Simulation summary

wurtzite Al0.67Sc0.33N with Y on 4.17% of the cation sites, stress-free, one quasi-random Al30Sc16Y2N48 cell, single domain by DFT-LDA (remark: the same calculation in r2SCAN+rVV10 missed its lab check) => piezoelectric strain constant d33 39.5 pm/V, piezoelectric strain constant d31 -14.0 pm/V, piezoelectric strain constant d15 -2.6 pm/V, thin-film piezoelectric coefficient d33,f along c, substrate-clamped 17.09 pm/V
vacancy-compensated Pb-doped Pca2₁ HfO₂, Pb on 6.25% of cation sites and vacancies on 3.12% of O sites, stress-free, one quasi-random Hf30Pb2O62 cell, single domain, axis 1 the long one and 3 along the polarization as counted from fluorite by HSE06 hybrid DFT (remark: not checked against measurements) => piezoelectric strain constant d33 -1.3 pm/V, piezoelectric strain constant d31 -4.5 pm/V, piezoelectric strain constant d32 -2.5 pm/V, piezoelectric strain constant d15 -4.2 pm/V, piezoelectric strain constant d24 4.9 pm/V, thin-film piezoelectric coefficient d33,f along c, substrate-clamped -3.24 pm/V
Li-Ta co-doped wurtzite GaN with 8.33% Li and 8.33% Ta on the cation sites, stress-free, one quasi-random Ga40Li4Ta4N48 cell, single domain by r2SCAN+rVV10 (remark: this method missed its lab check) => piezoelectric strain constant d33 4.3 pm/V, piezoelectric strain constant d31 -2.0 pm/V, piezoelectric strain constant d15 -2.8 pm/V, thin-film piezoelectric coefficient d33,f along c, substrate-clamped 2.99 pm/V
polar Pca2₁ HfO₂ with cation-site fractions of 3.12% La and 3.12% Ta, stress-free, one quasi-random Hf30LaTaO64 cell, single domain, axis 1 the long one and 3 along the polarization as counted from fluorite by DFT (PBEsol) (remark: not checked against measurements) => piezoelectric strain constant d33 -2.3 pm/V, piezoelectric strain constant d31 -3.3 pm/V, piezoelectric strain constant d32 -1.6 pm/V, piezoelectric strain constant d15 -2.7 pm/V, piezoelectric strain constant d24 8.0 pm/V, thin-film piezoelectric coefficient d33,f along c, substrate-clamped -3.84 pm/V
w-GaN:Gd with Gd at 16.7% of cation sites, stress-free, one quasi-random Ga40Gd8N48 cell, single domain by DFT (PBEsol) (remark: the same calculation in r2SCAN+rVV10 missed its lab check) => piezoelectric strain constant d33 7.1 pm/V, piezoelectric strain constant d31 -3.3 pm/V, piezoelectric strain constant d15 -4.7 pm/V, thin-film piezoelectric coefficient d33,f along c, substrate-clamped 4.43 pm/V
Ca-Hf co-doped wurtzite AlN with 16.7% Ca and 16.7% Hf on the cation sites, stress-free, one quasi-random Al32Ca8Hf8N48 cell, single domain by HSE06 hybrid DFT (remark: the same calculation in r2SCAN+rVV10 missed its lab check) => piezoelectric strain constant d33 13.0 pm/V, piezoelectric strain constant d31 -5.6 pm/V, piezoelectric strain constant d15 -3.7 pm/V, thin-film piezoelectric coefficient d33,f along c, substrate-clamped 7.22 pm/V
polar orthorhombic (Pca21) Hf0.5Zr0.5O2 with Nb on 12.5% of the cation sites and N on 6.25% of the anion sites, stress-free, one quasi-random Hf14Zr14Nb4O60N4 cell, single domain, axis 1 the long one and 3 along the polarization as counted from fluorite by DFT (PBEsol) (remark: not checked against measurements) => piezoelectric strain constant d33 -1.4 pm/V, piezoelectric strain constant d31 -3.6 pm/V, piezoelectric strain constant d32 -2.6 pm/V, piezoelectric strain constant d15 -4.3 pm/V, piezoelectric strain constant d24 9.6 pm/V, thin-film piezoelectric coefficient d33,f along c, substrate-clamped -3.34 pm/V
wurtzite Al₀.₇₅Sc₀.₂₅N co-doped with Hf on 2.08% of cation sites and C on 2.08% of anion sites, stress-free, one quasi-random Al35Sc12HfCN47 cell, single domain by r2SCAN meta-GGA (remark: the same calculation in r2SCAN+rVV10 missed its lab check) => piezoelectric strain constant d33 16.1 pm/V, piezoelectric strain constant d31 -5.8 pm/V, piezoelectric strain constant d15 -2.3 pm/V, thin-film piezoelectric coefficient d33,f along c, substrate-clamped 9.85 pm/V